Calculated properties

| Crystal | Space group | System | Theory | Remark | Quadrupolar coupling constant of ⁹¹Zr [MHz] | Spin density integrated over the atom's Voronoi cell [electrons] |
|---|---|---|---|---|---|---|
| monoclinic ZrO2 | P21/c | Hf on Zr's site next to interstitial O, charge -1, spin 1/2, about C1 symmetry, nucleus: Zr with 8 O at 2.07 to 2.33 Å, 2.11 Å from the atom with the most spin | r2SCAN on HSE06 geometries | this charge is never the stable one | 25.0 | -0.017 |